rev-vdW-DF2 predicts that a neighbouring pair of O_Se substitutions in the same Se sublayer of a free-standing 2H-MoSe2 monolayer (remark: not checked against measurements) has a complex binding energy (neutral defects, positive = bound) of -0.06 eV.

rev-vdW-DF2 gives substitutional S at one Se site next to a vacant Se site in the same Se plane of freestanding single-layer 2H-WSe2 (remark: not checked against measurements) a complex binding energy (neutral defects, positive = bound) of -0.01 eV.